Calculated properties

## Ca2TiVO6 (P21/m)
r2SCAN+U results
electron mass (at 14° from c): 0.73 m_e
electron mass (at 14° from the normal to the bc plane): 0.98 m_e
electron mass (along b): 3.0 m_e

## AcZrSbO6 (P-31c)
r2SCAN results
electron mass (in the ab plane): 0.51 m_e
electron mass (along c): 1.4 m_e

## C6H5O3N (P21)
r2SCAN+rVV10 results
electron mass (along b): 1.6 m_e
electron mass (along a): 6.0 m_e
electron mass (normal to the ab plane): 10 m_e

## Rb5AtCl4 (C2/m)
r2SCAN+rVV10 results
electron mass (at 3° from [10−1]): 0.39 m_e
electron mass (across that direction): 0.40 m_e

## BaCuP2O7 (P-1)
r2SCAN results
electron mass (along a): 8.9 m_e

## CsRb2HgH5 (I4/mcm)
r2SCAN results
electron mass (in the ab plane): 0.68 m_e
electron mass (along c): 0.51 m_e

## Pb4Sn2Ta2O13 (Imm2)
r2SCAN results
electron mass (along a): 0.33 m_e
electron mass (along b): 0.37 m_e
electron mass (along c): 0.38 m_e

## BaMg2Bi2 (Fddd)
r2SCAN+rVV10 results
electron mass (along a): 0.15 m_e
electron mass (along b): 0.40 m_e
electron mass (along c): 0.96 m_e

## phenakite-type Li2SeO4
r2SCAN results
electron mass (in the ab plane): 0.76 m_e
electron mass (along c): 0.75 m_e

## Si2ON2 (Cmc21)
r2SCAN results
electron mass (along a): 0.44 m_e
electron mass (along c): 0.47 m_e
electron mass (along b): 0.50 m_e

## Li2Ag(CO3)2 (P-1)
r2SCAN results
electron mass (at 2° from a): 6.0 m_e

## HoHS (P-6m2)
r2SCAN results
electron mass (in the ab plane): 0.25 m_e
electron mass (along c): 0.53 m_e

## CsAuSe3 (C2/c)
r2SCAN+rVV10 results
electron mass (at 6° from the normal to the ab plane): 0.29 m_e
electron mass (along b): 0.40 m_e
electron mass (at 6° from a): 0.72 m_e

## Ba(SH)2 (Pnma)
r2SCAN results
electron mass (along a): 0.68 m_e
electron mass (along c): 0.84 m_e
electron mass (along b): 2.2 m_e

## La(OH)Se (P21/m)
r2SCAN results
electron mass (along b): 1.1 m_e
electron mass (at 8° from a): 1.4 m_e
electron mass (at 8° from the normal to the ab plane): 2.2 m_e

## Na2SrV4O12 (P4/nbm)
r2SCAN results
electron mass (in the ab plane): 34 m_e

## TlIn3Br4 (Cmmm)
r2SCAN+rVV10 results
electron mass (along a): 0.29 m_e
electron mass (along c): 0.30 m_e
electron mass (along b): 0.31 m_e

## C12H16N2O2S (P-1)
r2SCAN+rVV10 results
electron mass (at 23° from the normal to the bc plane): 3.0 m_e
electron mass (at 8° from b): 6.5 m_e
electron mass (at 5° from the normal to the ab plane): 24 m_e

## Na2Mn3Br6Cl2 (R-3m)
r2SCAN+U+rVV10 results
electron mass (in the ab plane): 1.9 m_e

## La2MoO5 (I4/m)
r2SCAN+U results
electron mass (in the ab plane): 11 m_e
electron mass (along c): 0.94 m_e

## Na2Li3CoO4 (Pnnm)
r2SCAN+U results
electron mass (along c): 24 m_e

## Fe2Si3 (P-4c2)
r2SCAN results
electron mass (in the ab plane): 1.8 m_e
electron mass (along c): 4.5 m_e

## HgGaSeBr (P3m1)
r2SCAN+rVV10 results
electron mass (in the ab plane): 0.18 m_e
electron mass (along c): 0.25 m_e

## C5H5ClN4 (Cmce)
r2SCAN+rVV10 results
electron mass (along c): 2.4 m_e
electron mass (along a): 2.9 m_e
electron mass (along b): 8.8 m_e